La₃Ir₈In intermetallic in R3m, In-site Ge (GeIn), sublattice concentration 1/4; HSE06 hybrid DFT; electronic DOS in a window of about ±0.4 eV centered on the Fermi energy: 0.621 states/eV per atom
AgIn in P6/mmm, Au substituting for Ag, 1 in 18; DFT (PBEsol); electronic DOS in a window of about ±0.4 eV centered on the Fermi energy: 0.355 states/eV per atom